DFT results

| Crystal | System | Theory | Shortest Ga–N bond [angstrom] | Maximum Ga–N bond length [angstrom] | Ga–Cl bond length to the adsorbate [angstrom] |
|---|---|---|---|---|---|
| GaN(10-10) (clean surface) | surface Ga atom (bonded to 3 N, and to Cl of the adsorbate; level with the adsorbate-free surface's top heavy atom; one of 2 alike) beside intact adsorbed ZrCl4, surface coverage 1.01 nm⁻² | r2SCAN+rVV10 | 1.83 | 1.95 | 2.42 |